With LDA, we obtain for orthorhombic Cu1 Nb1 Ni1 in Pma2 (remark: doubtful: it includes the strain energy of another functional's geometry) a formation energy of 0.0 eV/atom.
With r2SCAN, we obtain for tetragonal Al1 Cd3 Pt4 in I4/mmm (remark: doubtful) a bulk modulus of 169 GPa.
Calculations on monoclinic Au1 I4 Tl1 in C2/m (under 0.5 GPa pressure) with r2SCAN yield a median energy of the optical transitions of 2.392 eV.
Calculations on Ca3Ag2Sn in P4/mmm with revTPSS (remark: doubtful: it includes the strain energy of another functional's geometry) yield a formation energy of -0.4 eV/atom.
With SevenNet-l3i5 (machine-learned potential), we obtain for Ca5MgIr2O12 in P1 a volume of 14 Å³/atom.
With r2SCAN, we obtain for trigonal Ba1 Fe1 O6 Rh1 in P312 (under 1.5 GPa pressure) a largest spin moment on one atom of 2.190 μB.
Calculations on Cr3Si-type trimolybdenum silicide (+3% biaxial strain parallel to (001), zero out-of-plane strain) with r2SCAN (remark: doubtful) yield a density of states within about 0.2 eV of the Fermi level of 0.501 states/eV per atom.
Calculations on tetragonal In1 Nb2 in I4/mmm with RPA@r2SCAN yield a formation energy of 0.0 eV/atom.
With PBEsol, we obtain for Ga4NPAs2 in P-4m2 a reflectance at 589 nm of 33.43 %, a refractive index at 589 nm of 3.496, an extinction coefficient at 589 nm of 0.891, a refractive index at 193 nm of 1.492 and an extinction coefficient at 193 nm of 2.659.
With BLYP, we obtain for Ru2Co3PtAl6 in P4/mmm a theoretical band gap of 0.0 eV.
With PBEsol, we obtain for Ga2Al2NAs3 in Cm (on the lattice of Ga2Al2NP3) a density of states within about 0.2 eV of the Fermi level of 0.049 states/eV per atom.
With HSE06, we obtain for Ni2CuIn2 in P3m1 a lowest optical phonon at the zone centre (negative if imaginary) of 86.07 cm⁻¹.